First-principles data

CH3Br [Cmc21]; rVV10; volume: 12.8 Å³/atom
TeAs2 [P-3m1], +0.75% uniaxial strain along [1-100]; r2SCAN+D3(BJ); computed band gap: 0.00 eV
Sb2CuCS2 [P3m1]; SevenNet-0 (machine-learned potential) (remark: doubtful: it relaxed to a cell whose proportions differ from the given one's by over 8%); lowest optical phonon at the zone centre (negative if imaginary): -55.40 cm⁻¹
BaAlGeH [P3m1], +1.5% uniaxial strain along [0001]; DFT (PBEsol); lowest optical phonon at the zone centre (negative if imaginary): 107.3 cm⁻¹
Cd2In2O5 [R3m]; hybrid DFT (HSE06); computed smallest direct gap: 1.596 eV
KNiIn4 [Pmma]; DFT (PBE); largest spin moment on one atom: 0.000 μB
AlGaTe2 [P4/nmm]; hybrid DFT (HSE06); volume: 24.8 Å³/atom
ScBiO4 [Cmmm], +1% biaxial strain in the (010) plane; hybrid DFT (HSE06); computed smallest direct gap: 1.682 eV; median energy of the optical transitions: 8.362 eV; energy relative to the unstrained cell: 3.412 meV/atom; mean in-plane stress, positive in tension: 4.618 GPa